{"compound": "4H-SiC (space group P6₃mc) in which Pb replaces 2.78% of the C atoms (1.3×10²¹ cm⁻³)", "system": "dopants: neutral and periodic, site: hexagonal, neighbors: 4 Si, lattice: undoped r2SCAN, site symmetry: 3m, SOC: off", "method": "DFT-r2SCAN", "remark": "not checked against measurements; another form is close in energy, and other methods may prefer it; other states lie between the host-like edges", "calculated Eg between filled and empty bands (doped supercell, sampled k-points) [eV]": 0.963}
{"compound": "hydrogen interstitial defect in amorphous In-Sn-Zn oxide of metal composition In:Sn:Zn = 1:1:1", "system": "150-atom model no. 2, EF = E_CBM, chemical potential from ½H2", "method": "HSE06 (relaxed in HSE06)", "remark": "a learned potential made the glass; the activation energy is too high, to judge by measurements on In-Ga-Zn oxides", "formation plus migration energy for long-range diffusion, from the lowest-energy site, charge state +1 [eV]": -0.07}
{"compound": "zinc-blende Si0.5Ge0.5", "system": "silver incorporated on the silicon sublattice, an ordered alloy, charge +1, spin 1, about Cs symmetry, nucleus: Si with 4 Ge at 2.38 to 2.40 Å, 6.21 Å from the atom with the most spin, mean of 2 alike", "method": "r2SCAN on HSE06 geometries", "remark": "the isotropic part lacks core polarization", "²⁹Si isotropic hf coupling (Axx + Ayy + Azz)/3 [MHz]": -5.00, "²⁹Si anisotropic hyperfine parameter b (with A∥ = a + 2b) [MHz]": -1.98}
{"compound": "reaction Co(iPr-amd)2(g) + Si2H6(g) → Co(s) + 2 SiH3N(C(CH3)(NCH(CH3)2))(CH(CH3)2)(g)", "system": "iPr-amd: N,N'-diisopropylacetamidinate", "method": "optB88-vdW//rev-vdW-DF2", "remark": "this method missed its lab check, putting depositions too far uphill", "reaction energy from total electronic energies [eV]": -2.28, "ΔG_rxn (200 °C, each gas at 1 bar) [eV]": -2.25, "ΔG_rxn (300 °C, each gas at 1 bar) [eV]": -2.26, "ΔG_rxn (400 °C, each gas at 1 bar) [eV]": -2.26}